Simulation summary

NaSnF5 (space group C2/c) / r²SCAN / electron density of states mass 0.72 m_e / effective density of conduction states at 300 K 1.5e+19 per cm³ / distance to the next conduction band 2.17 eV / hole mass 11 m_e / hole density of states mass 9.5 m_e / effective density of valence states at 300 K 7.3e+20 per cm³
CuGa2Cl8 (space group P21/c) / r2SCAN+U+rVV10 / mean Bader charge (Cu) 1.03 e / mean Bader charge (Ga) 1.64 e / mean Bader charge (Cl) -0.54 e
NaPrP2S6 (space group P21/c) / r²SCAN / hole mass (at 11° from the normal to the ab plane) 1.9 m_e / hole mass (at 11° from a) 2.5 m_e / hole mass (along b) 3.7 m_e
EuTiN2 (space group Pmmn) / r²SCAN / formation energy -1.66 eV/atom